Simulation summary

1. orthorhombic Cu3Au2 (space group Fdd2): DFT-r2SCAN formation energy -0.01 eV/atom